Calculated properties

P21/m Bi2In4S9(001) on Fm-3m LiBr(100) was studied in r²SCAN+rVV10 with HSE06 band edges, where its valence offset (film less substrate) equals 0.811 eV and its conduction offset (film less substrate) equals -3.02 eV.
Within r²SCAN+rVV10 with HSE06 band edges, I4122 CdAs2(100) on P63/mmc WS2(0001) is found to have a valence offset (film less substrate) of 1.01 eV and a conduction offset (film less substrate) of 0.415 eV.
CoAl (110) on top of baddeleyite-structured HfO$_2$ ($\bar{1}$11) was studied in r²SCAN+rVV10, where its spacing equals 1.35 Å.
Within r²SCAN+rVV10 with HSE06 band edges, NaCl (110) grown on GdTaO$_4$ (001) (remark: 4f levels left out) is found to have a valence offset (film less substrate) of -0.120 eV and a conduction offset (film less substrate) of 0.963 eV.
Within r²SCAN+rVV10 with HSE06 band edges, Fm-3m MgO(100) on P63/mmc MoTe2(0001) is found to have a valence offset (film less substrate) of -1.24 eV and a conduction offset (film less substrate) of 4.24 eV.
Ni$_5$P$_2$Sr in Immm, no. 71 was studied in DFT (r2SCAN) (remark: the magnetic order is undecided), where its net moment equals 0.1 μB per atom.
Within r²SCAN+rVV10, Al (100) on a BaSnO$_3$ (100) substrate is found to have a shortest distance across of 1.89 Å and an interface dipole of 1.66 eV.
Within r²SCAN+rVV10, TiN (001) on top of Ga-terminated Ti$_2$GaC (0001) is found to have a work of separation of 1.52 J/m², a work of adhesion (at most twice the metal's surface energy) of 1.52 J/m², a contact angle of 98.6 degrees and a spacing of 2.39 Å.
Within r²SCAN+rVV10, CdCN$_2$ (01$\bar{1}$2) on an AgScO$_2$ (0001) substrate is found to have a work of separation of 0.790 J/m², a shortest distance across of 2.10 Å and an interface dipole of -0.517 eV.
Ti$_2$InN (0001) on a Ba$_3$SnO (100) substrate, lattice match 3 was studied in r²SCAN+rVV10, where its work of separation equals 1.98 J/m², its shortest distance across equals 2.69 Å and its contact potential equals 1.82 eV.
amorphous B2Ca2O5 on 4H-SiC was studied in DFT (r2SCAN) (remark: a learned potential made the glass), where its insulator density equals 2.37 g/cm³ and its insulator's optical permittivity equals 2.52.
Within r²SCAN+rVV10, Al (110) on a Bi$_2$MgO$_6$ (110) substrate (remark: this method failed a lab check: work of separation) is found to have a work of separation of 9.34 J/m².
Within r²SCAN+rVV10, NbP (101) on a ThSiO$_4$ (110) substrate (remark: this method failed a lab check: work of separation) is found to have a work of separation of 1.07 J/m².
Within r²SCAN+rVV10, BAs (110) on a Si$_2$CN$_4$ (100) substrate is found to have a work of separation of 1.27 J/m², a shortest distance across of 1.56 Å and an interface dipole of 0.373 eV.
Within DFT (r2SCAN), a Na/AlSb (110) Schottky contact is found to have an interface energy of -1.20 J/m².
Within r²SCAN+rVV10, SrTe (100) on a PtF$_4$ (100) substrate is found to have a work of separation of 1.18 J/m², a shortest distance across of 2.25 Å and an interface dipole of -5.34 eV.
Within r²SCAN+rVV10 with HSE06 band edges, GeS (100) grown on Sb$_2$Te$_2$Se (0001) is found to have a valence offset (film less substrate) of -0.298 eV and a conduction offset (film less substrate) of 1.18 eV.
Os (0001) on top of La$_2$SiO$_5$ (100) was studied in r²SCAN+rVV10 with HSE06 band edges, where its electron barrier equals 3.13 eV.
Within r²SCAN+rVV10, SrMg$_2$As$_2$ (0001) on a Cs$_2$PbCl$_6$ (111) substrate is found to have a work of separation of 1.12 J/m², a shortest distance across of 2.31 Å and an interface dipole of -2.70 eV.
RuP$_2$ (010) grown on SiC (110) [F$\bar{4}$3m], lattice match 4 was studied in r²SCAN+rVV10 with HSE06 band edges, where its valence offset (film less substrate) equals 0.551 eV and its conduction offset (film less substrate) equals -0.626 eV.
Within HSE06 + SOC, ZnTe/MgSe0.5625Te0.4375 on ZnTe(110) is found to have an electron barrier from the first layer into the second of -0.114 eV, a hole barrier from the first layer into the second of 1.01 eV, a calculated first layer's gap of 1.99 eV and a calculated second layer's gap of 2.88 eV.
Within r²SCAN+rVV10, Os (0001) on top of β-gallia-structured Al$_2$O$_3$ (100) (remark: this method failed a lab check: a work of adhesion's change between two substrates) is found to have a work of separation of 0.760 J/m², a work of adhesion (at most twice the metal's surface energy) of 0.756 J/m² and a contact angle of 142 degrees.
an Yb/InGaAs$_2$ (001) Schottky contact was studied in DFT (r2SCAN), where its interface energy equals -2.80 J/m².
Within r²SCAN+rVV10, hexagonal CuAlO$_2$ (11$\bar{2}$0) on a MnTiO$_3$ (01$\bar{1}$2) substrate is found to have a work of separation of 1.78 J/m², a shortest distance across of 1.78 Å and an interface dipole of 0.0681 eV.